DFT results

LAK on r2SCAN geometries predicts that a Ga atom (bonded to 5 O; 2.91 Å from the defect) at interstitial H (charge -1; as a hydroxyl; nearest metals Zn at 2.5 Å, Zn at 2.5 Å, Ga at 2.6 Å, Ga at 2.6 Å and Ga at 2.9 Å) in amorphous multicomponent oxide with In, Ga and Zn cations in a mole ratio of 1:2:1 (remark: such values missed their lab check; a learned potential made the glass; metals trap two of the electrons, and in HSE06 such forms are almost never as stable as charge +1; includes a lasting rearrangement of the glass) has a NQCC C_Q for Ga-71 of 20.4 MHz. LAK on r2SCAN geometries gives a Ga atom (bonded to 4 O; 3.70 Å from the defect) at an O vacancy (charge 0; the missing O was bonded to 3 Ga; nearest metals Ga at 1.5 Å, Ga at 1.8 Å, Ga at 2.4 Å, Ga at 2.9 Å and In at 3.6 Å) in indium gallium oxide (amorphous, 1 In per 5 Ga) (remark: such values missed their lab check; a learned potential made the glass) a NQCC C_Q for Ga-71 of 13.4 MHz. LAK on r2SCAN geometries gives a Ga atom (neighbours O at 1.89, 1.90, 1.97 and 2.01 Å; H at 1.62 Å; nearest metal Ga at 2.97 Å; 1.62 Å from the defect) at an O vacancy holding two H (charge 0; as two H on metals; the missing O was bonded to 3 Ga; nearest metals Ga at 1.7 Å, Ga at 1.9 Å, Ga at 2.0 Å, Ga at 3.2 Å and Zn at 3.2 Å) in gallium zinc oxide (amorphous, 5 Ga per 1 Zn) (remark: such values missed their lab check; a learned potential made the glass; includes a lasting rearrangement of the glass) a NQCC C_Q for Ga-71 of -18.7 MHz and a ηQ of 0.78. r2SCAN with semicore states predicts that a Ga atom (bonded to 4 O at 1.80 to 1.93 Å) in indium gallium oxide (amorphous, 1 In per 2 Ga) (defect-free, quenched sample 4) (remark: such values missed their lab check; a learned potential made the glass) has a NQCC C_Q for Ga-71 of -25.1 MHz. LAK on r2SCAN geometries predicts that a Ga atom (bonded to 4 O at 1.82 to 1.92 Å) in gallium zinc oxide (amorphous, 2 Ga per 1 Zn) (defect-free, quenched sample 5) (remark: such values missed their lab check; a learned potential made the glass; the sign means little, as η is near 1) has a NQCC C_Q for Ga-71 of -20.9 MHz. LAK on r2SCAN geometries predicts that a Ga atom (neighbours O at 1.83, 1.83 and 1.85 Å; H at 1.60 Å; nearest metal Ga at 2.69 Å; 1.6 Å from the defect) at interstitial H (charge -1; as H on metal; nearest metals Ga at 1.6 Å, Ga at 2.0 Å, Ga at 3.1 Å, Ga at 3.6 Å and Ga at 3.6 Å) in Ga2O3 (amorphous) (remark: such values missed their lab check; a learned potential made the glass; usually not the lowest form at this charge) has a NQCC C_Q for Ga-71 of 6.8 MHz and a ηQ of 0.81.